First-principles data

r²SCAN+rVV10 predicts that rhombohedral Pb3ZnSe2Te2 [No. 160] (remark: doubtful: it includes the strain energy of another functional's geometry) has a heat of formation of -0.50 eV per atom. GGA-PBEsol predicts that Zr6GeSi [P-6m2] has a heat of formation of -0.43 eV per atom. HSE gives tetragonal LaPt3B (lanthanum platinum boride) [No. 99] a heat of formation of -1.03 eV per atom. HSE gives orthorhombic ordered Mg0.75Cd0.25O [No. 65] a heat of formation of -2.28 eV per atom. r²SCAN predicts that monoclinic B4NP2Sb [No. 6] has a heat of formation of 0.13 eV per atom. TM gives monoclinic AuSnSb (gold tin antimonide) [No. 5] (remark: doubtful: it relaxed to a cell whose proportions differ from the given one's by over 8%) a heat of formation of -0.02 eV per atom. HSE predicts that monoclinic Fe2Co3Ge (iron cobalt germanide) [No. 12] (remark: doubtful) has a heat of formation of -0.26 eV per atom. SevenNet-0 (machine-learned potential) gives trigonal Be7CdS5Se3 [No. 156] a heat of formation of -0.86 eV per atom.